DFT results

r2SCAN gives an O atom (bonded to 2 Ga and 1 Zn; 3.93 Å from the defect) at an O vacancy (charge 0; the missing O was bonded to 3 Ga; nearest metals Ga at 1.6 Å, Ga at 1.6 Å, Ga at 2.9 Å, Zn at 3.7 Å and Ga at 3.7 Å) in non-crystalline Ga-Zn oxide of metal composition Ga:Zn = 5:1 (remark: not checked against measurements; a learned potential made the glass; with the core hole its sign may differ) an initial-state O 1s binding-energy shift (relative to its element's mean in the defect-free film) of -0.24 eV and an initial-state O 1s binding-energy shift (relative to the same atom without the defect) of 0.05 eV. r2SCAN gives an O atom (bonded to 1 In and 3 Zn; 3.82 Å from the defect) at interstitial H (charge +1; as a hydroxyl; nearest metals Zn at 2.2 Å, Zn at 2.4 Å, Zn at 2.4 Å, Zn at 2.5 Å and Zn at 3.2 Å) in non-crystalline In–Ga–Zn oxide with [In]:[Ga]:[Zn] = 2:1:3 (remark: not checked against measurements; a learned potential made the glass; includes a lasting rearrangement of the glass; without the cell's charged background, about 0.2 eV higher per unit of positive charge; with the core hole its sign may differ) an initial-state O 1s binding-energy shift (relative to its element's mean in the defect-free film) of -0.06 eV and an initial-state O 1s binding-energy shift (relative to the same atom without the defect) of 0.06 eV. r2SCAN predicts that an O atom (bonded to 2 Ga and 2 Zn; 2.80 Å from the defect) at an O vacancy holding one H (charge -1; as H on metal; the missing O was bonded to 2 Ga and 2 Zn; nearest metals Ga at 1.7 Å, Zn at 2.1 Å, Ga at 2.3 Å, Zn at 2.4 Å and Zn at 2.8 Å) in non-crystalline Ga-Zn oxide of metal composition Ga:Zn = 1:1 (remark: not checked against measurements; a learned potential made the glass; it may ionize in a larger cell; metals trap two of the electrons; without the cell's charged background, about 0.2 eV higher per unit of positive charge; with the core hole its sign may differ) has an initial-state O 1s binding-energy shift (relative to its element's mean in the defect-free film) of 0.18 eV and an initial-state O 1s binding-energy shift (relative to the same atom without the defect) of 0.05 eV. r2SCAN predicts that an O atom (bonded to 1 In and 2 Ga; 2.62 Å from the defect) at an O vacancy holding two H (charge 0; as two H on metals; the missing O was bonded to 1 In, 1 Ga and 1 Zn; nearest metals Ga at 1.8 Å, Zn at 1.9 Å, In at 2.2 Å, Ga at 3.2 Å and Ga at 3.5 Å) in non-crystalline In–Ga–Zn oxide with [In]:[Ga]:[Zn] = 3:2:1 (remark: not checked against measurements; a learned potential made the glass; with the core hole its sign may differ) has an initial-state O 1s binding-energy shift (relative to its element's mean in the defect-free film) of 0.24 eV and an initial-state O 1s binding-energy shift (relative to the same atom without the defect) of 0.04 eV. r2SCAN gives an O atom (bonded to 2 In and 1 Zn; 3.07 Å from the defect) at interstitial H (charge -1; as a hydroxyl; nearest metals Zn at 2.4 Å, Zn at 2.5 Å, In at 2.7 Å, In at 2.8 Å and In at 3.0 Å) in non-crystalline In-Zn oxide of metal composition In:Zn = 2:1 (remark: not checked against measurements; a learned potential made the glass; metals trap two of the electrons, and in HSE06 such forms are almost never as stable as charge +1; includes a lasting rearrangement of the glass; without the cell's charged background, about 0.2 eV higher per unit of positive charge; with the core hole its sign may differ) an initial-state O 1s binding-energy shift (relative to its element's mean in the defect-free film) of -0.73 eV and an initial-state O 1s binding-energy shift (relative to the same atom without the defect) of -0.03 eV. r2SCAN predicts that an O atom (bonded to 4 Zn; 3.85 Å from the defect) at interstitial H (charge -1; as H on metal; nearest metals Zn at 1.8 Å, In at 2.0 Å, Zn at 2.8 Å, Zn at 3.0 Å and In at 3.0 Å) in amorphous In-Zn oxide (In:Zn = 1:2) (remark: not checked against measurements; a learned potential made the glass; usually not the lowest form at this charge; without the cell's charged background, about 0.2 eV higher per unit of positive charge; with the core hole its sign may differ) has an initial-state O 1s binding-energy shift (relative to its element's mean in the defect-free film) of 0.21 eV and an initial-state O 1s binding-energy shift (relative to the same atom without the defect) of 0.03 eV. r2SCAN predicts that an O atom (bonded to 1 Ga and 3 Zn; 3.91 Å from the defect) at an O vacancy (charge 0; the missing O was bonded to 3 In; nearest metals In at 1.9 Å, In at 1.9 Å, In at 2.3 Å, Zn at 3.5 Å and Zn at 3.5 Å) in non-crystalline In–Ga–Zn oxide with [In]:[Ga]:[Zn] = 3:1:2 (remark: not checked against measurements; a learned potential made the glass; with the core hole its sign may differ) has an initial-state O 1s binding-energy shift (relative to its element's mean in the defect-free film) of -0.30 eV and an initial-state O 1s binding-energy shift (relative to the same atom without the defect) of -0.03 eV. r2SCAN gives an O atom (bonded to 1 In and 2 Ga; to 2 In and 2 Ga without the defect; 2.84 Å from the defect) at an O vacancy holding one H (charge +1; as H on metal; the missing O was bonded to 1 In and 2 Ga; nearest metals Ga at 1.8 Å, Ga at 2.0 Å, In at 2.6 Å, In at 3.3 Å and In at 3.3 Å) in non-crystalline In-Ga oxide of metal composition In:Ga = 2:1 (remark: not checked against measurements; a learned potential made the glass; without the cell's charged background, about 0.2 eV higher per unit of positive charge; with the core hole its sign may differ) an initial-state O 1s binding-energy shift (relative to its element's mean in the defect-free film) of 0.20 eV and an initial-state O 1s binding-energy shift (relative to the same atom without the defect) of -0.07 eV. r2SCAN predicts that an O atom (bonded to 2 Ga and 1 Zn; 3.59 Å from the defect) at interstitial H (charge -1; as a hydroxyl; nearest metals Ga at 2.3 Å, Zn at 2.6 Å, Ga at 2.6 Å, In at 2.8 Å and Zn at 2.9 Å) in non-crystalline In–Ga–Zn oxide with [In]:[Ga]:[Zn] = 1:4:1 (remark: not checked against measurements; a learned potential made the glass; metals trap two of the electrons, and in HSE06 such forms are almost never as stable as charge +1; includes a lasting rearrangement of the glass; without the cell's charged background, about 0.2 eV higher per unit of positive charge; with the core hole its sign may differ) has an initial-state O 1s binding-energy shift (relative to its element's mean in the defect-free film) of -0.06 eV and an initial-state O 1s binding-energy shift (relative to the same atom without the defect) of -0.03 eV. r2SCAN gives an O atom (bonded to 3 Ga; 3.70 Å from the defect) at an O vacancy with one H 2.9 Å away (charge -1; as H on metal; the missing O was bonded to 4 Ga; the metals nearest to the vacant site are Ga at 1.4 Å, Ga at 1.5 Å, Ga at 2.4 Å, Ga at 3.5 Å and Ga at 3.8 Å) in non-crystalline In-Ga oxide of metal composition In:Ga = 1:5 (remark: not checked against measurements; a learned potential made the glass; metals trap two of the electrons, and in HSE06 such forms are almost never as stable as charge +1; without the cell's charged background, about 0.2 eV higher per unit of positive charge; with the core hole its sign may differ) an initial-state O 1s binding-energy shift (relative to its element's mean in the defect-free film) of -0.38 eV and an initial-state O 1s binding-energy shift (relative to the same atom without the defect) of -0.71 eV. r2SCAN gives an O atom (bonded to 1 In and 3 Zn; 3.21 Å from the defect) at an O vacancy holding one H (charge -1; as H on metal; the missing O was bonded to 1 In and 2 Zn; nearest metals Zn at 1.9 Å, Zn at 2.0 Å, In at 2.4 Å, In at 2.7 Å and Zn at 2.8 Å) in non-crystalline In–Ga–Zn oxide with [In]:[Ga]:[Zn] = 5:1:6 (remark: not checked against measurements; a learned potential made the glass; metals trap two of the electrons, and in HSE06 such forms are almost never as stable as charge +1; without the cell's charged background, about 0.2 eV higher per unit of positive charge; with the core hole its sign may differ) an initial-state O 1s binding-energy shift (relative to its element's mean in the defect-free film) of -0.09 eV and an initial-state O 1s binding-energy shift (relative to the same atom without the defect) of 0.13 eV. r2SCAN gives an O atom (bonded to 4 In; 2.71 Å from the defect) at an O vacancy holding one H (charge +1; as H on metal; the missing O was bonded to 4 In; nearest metals In at 2.0 Å, In at 2.3 Å, In at 2.4 Å, In at 2.8 Å and In at 4.0 Å) in In₂O₃ in the amorphous phase (remark: not checked against measurements; a learned potential made the glass; without the cell's charged background, about 0.2 eV higher per unit of positive charge; with the core hole its sign may differ) an initial-state O 1s binding-energy shift (relative to its element's mean in the defect-free film) of 0.88 eV and an initial-state O 1s binding-energy shift (relative to the same atom without the defect) of 0.14 eV. r2SCAN gives an O atom (bonded to 1 In, 1 Ga and 1 Zn; 3.51 Å from the defect) at an O vacancy (charge +2; the missing O was bonded to 1 In, 1 Ga and 2 Zn; nearest metals Ga at 2.0 Å, Zn at 2.1 Å, Zn at 2.5 Å, In at 2.7 Å and Ga at 3.5 Å) in non-crystalline In–Ga–Zn oxide with [In]:[Ga]:[Zn] = 1:3:2 (remark: not checked against measurements; a learned potential made the glass; includes a lasting rearrangement of the glass; without the cell's charged background, about 0.2 eV higher per unit of positive charge; with the core hole its sign may differ) an initial-state O 1s binding-energy shift (relative to its element's mean in the defect-free film) of -0.59 eV and an initial-state O 1s binding-energy shift (relative to the same atom without the defect) of -0.10 eV. r2SCAN gives an O atom (bonded to 1 In, 1 Ga and 2 Zn; 2.79 Å from the defect) at interstitial H (charge -1; as a hydroxyl; nearest metals Zn at 2.3 Å, In at 2.6 Å, Ga at 2.8 Å, In at 2.9 Å and Zn at 3.0 Å) in amorphous In-Ga-Zn oxide (In:Ga:Zn = 5:1:3) (remark: not checked against measurements; a learned potential made the glass; it may ionize in a larger cell; metals trap two of the electrons, and in HSE06 such forms are almost never as stable as charge +1; without the cell's charged background, about 0.2 eV higher per unit of positive charge; with the core hole its sign may differ) an initial-state O 1s binding-energy shift (relative to its element's mean in the defect-free film) of -0.45 eV and an initial-state O 1s binding-energy shift (relative to the same atom without the defect) of -0.23 eV. r2SCAN gives an O atom (bonded to 3 In and 1 Zn; 3.60 Å from the defect) at an O vacancy holding one H (charge -1; as H on metal; the missing O was bonded to 1 In and 3 Zn; nearest metals Zn at 1.6 Å, Zn at 1.9 Å, In at 2.1 Å, Zn at 2.5 Å and Zn at 3.1 Å) in non-crystalline In-Zn oxide of metal composition In:Zn = 1:5 (remark: not checked against measurements; a learned potential made the glass; it may ionize in a larger cell; metals trap two of the electrons, and in HSE06 such forms are almost never as stable as charge +1; without the cell's charged background, about 0.2 eV higher per unit of positive charge; with the core hole its sign may differ) an initial-state O 1s binding-energy shift (relative to its element's mean in the defect-free film) of -0.38 eV and an initial-state O 1s binding-energy shift (relative to the same atom without the defect) of -0.38 eV. r2SCAN gives an O atom (bonded to 3 Ga; 2.95 Å from the defect) at an O vacancy (charge 0; the missing O was bonded to 1 In and 3 Ga; nearest metals Ga at 1.6 Å, Ga at 1.7 Å, Ga at 2.3 Å, In at 2.7 Å and Ga at 3.2 Å) in non-crystalline In-Ga oxide of metal composition In:Ga = 1:2 (remark: not checked against measurements; a learned potential made the glass; with the core hole its sign may differ) an initial-state O 1s binding-energy shift (relative to its element's mean in the defect-free film) of 0.20 eV and an initial-state O 1s binding-energy shift (relative to the same atom without the defect) of -0.20 eV.